DFT results

r2SCAN+rVV10 on r2SCAN geometries run on initially bare MgO(100), with O replaced by 2 F at 0.7 per nm², recoil ejection of MgF from the surface, MgF with its bridging ligands kicked collectively along the outward normal, 4 Mg–O + 1 Mg–F + 1 F–Mg bonds to the surface, Mg depth 1.41 Å below the top atom, cell area 1.41 nm², 0 K (remark: not checked against measurements) finished: E_removal (neutral MgF to infinite separation, unrelaxed) = 9.34 eV
HSE06 ΔSCF on r2SCAN+rVV10 geometries run on (0001) face of hexagonal-phase La2O3 after hydroxylation, with OH at an areal density of 10.0 nm⁻², O atom (in C2H3O2; bonded to C, and to 2 La of the surface; accepting an H bond from O) of the adsorbed product of the step OH* + AcOH → OAc* + H2O, surface coverage 0.83 nm⁻² (remark: its lab check passed, but had no case like this; one of several forms of this termination; the surface is metastable, as it has a lower form; the substrate's O line converged slowly; the product may have lower forms; a little less sure, as it converged slowly) finished: O 1s CLS relative to the substrate component = 3.60 eV
r²SCAN run on an N dangling bond (backed by three Ga) with added H near the interface of HfO2 on GaN(0001), 1.3 Å into the GaN from interface 2, the N face, (000-1), of GaN against HfO2 (remark: one site in one model; this method missed its lab check) finished: N–H bond length in charge state 0 = 1.025 angstrom, nitrogen–hydrogen harmonic stretching wavenumber, charge state 0 = 3300 1/cm, anharmonic N–H stretching frequency, charge state 0 = 3097 1/cm, harmonic ω(N-D) at charge state 0 = 2411 1/cm, N-D local vibrational mode (LVM) frequency with anharmonic correction, charge state 0 = 2303 1/cm
DD-PBE0 on HSE06 geometries run on tetragonal HfSiO4 (hafnium(IV) silicate) [I4_1/amd, tetragonal], Si-Al pair (Si_{Hf}–Al_{Si}), charge 0, spin 1/2, about C1 symmetry, nucleus: O with 1 Si at 1.63 Å and 2 Hf at 2.13 to 2.24 Å, 4.92 Å from the atom with the most spin (remark: a lower, rearranged state exists; the sign means little, as η is near 1) finished: ¹⁷O C_Q = -2.80 MHz